- orthorhombic copper zinc indium antimonide CuZnInSb₂ (space group Pmmm, orthorhombic), P = 1.5 GPa: DFT (r2SCAN) (remark: doubtful) density of states at the Fermi energy 0.436 states/eV per atom
- tetragonal yttrium indium aluminum arsenide YInAlAs₃ (space group I4mm, tetragonal): DFT-PBE density of states at the Fermi energy 0.452 states/eV per atom
- tetragonal zirconium lead sulfide ZrPbS (space group P4/nmm, tetragonal), biaxial ε∥ = -3%, (001) plane: DFT-PBEsol density of states at the Fermi energy 0.414 states/eV per atom, total energy per atom referenced to zero strain 30.30 meV atom⁻¹, average in-plane stress (tensile positive) -8.090 GPa
- CSi2 (space group C2/m), -2.4% biaxial strain in the (100) plane: DFT-PBEsol density of states at the Fermi energy 0.215 states/eV per atom
- cubic Mg-Hf-Ag-Tl compound MgHfAgTl (space group F4̄3m, cubic): DFT-PBE density of states at the Fermi energy 0.350 states/eV per atom, mean Fermi velocity ⟨vF⟩ 5.253 10⁵ m/s, Hill-averaged shear modulus GH 31.09 GPa, Hill Young's modulus EH 82.45 GPa, C11 107.3 GPa, C12 64.83 GPa
- tetragonal ordered Hf₀.₂₅Zr₀.₇₅N (space group P4/mmm, tetragonal), biaxial ε∥ = +1.2%, (001) plane: DFT-PBE density of states at the Fermi energy 0.322 states/eV per atom, average in-plane stress (tensile positive) 6.361 GPa
- gold phosphide AuP, two-dimensional crystal: DFT-PBE (remark: doubtful) density of states at the Fermi energy 0.502 states/eV per atom
- orthorhombic Tl₂TaNbS₅O (space group Pmmm, orthorhombic), P = 2 GPa: SCAN (remark: doubtful) density of states at the Fermi energy 0.173 states/eV per atom
- monoclinic ZnGeO₃ (space group Cm, monoclinic), at the lattice parameters of ZnSnO₃: DFT-PBE density of states at the Fermi energy 0.067 states/eV per atom
- trigonal ordered TaS₁.₅Se₀.₅ (space group P3m1, trigonal): SCAN density of states at the Fermi energy 0.776 states/eV per atom
- hexagonal Ti-W-Al compound TiWAl (space group P6̄m2, hexagonal): PW91 density of states at the Fermi energy 0.450 states/eV per atom, mean Fermi velocity ⟨vF⟩ 4.956 10⁵ m/s
- orthorhombic hafnium tantalum carbide HfTa₃C₄ (space group Pmmm, orthorhombic): DFT-PBE (remark: doubtful: the k-mesh, or the interpolation on it, may be too coarse) density of states at the Fermi energy 0.340 states/eV per atom
- NbTa (space group Cmmm), on the lattice of NbW: PW91 density of states at the Fermi energy 1.297 states/eV per atom, mean Fermi velocity ⟨vF⟩ 5.754 10⁵ m/s
- rhombohedral lutetium niobium carbide LuNbC₂ (space group R3̄m, rhombohedral): LDA (VWN) density of states at the Fermi energy 0.168 states/eV per atom, mean Fermi velocity ⟨vF⟩ 5.167 10⁵ m/s
- hexagonal close-packed Mo: DFT-PBE density of states at the Fermi energy 1.293 states/eV per atom, mean Fermi velocity ⟨vF⟩ 5.277 10⁵ m/s, total energy with respect to the body-centered cubic phase 439.4 meV atom⁻¹
- HfReS2Se2 (space group P3m1), on the lattice of MoReS2Se2: r2SCAN+rVV10 density of states at the Fermi energy 0.815 states/eV per atom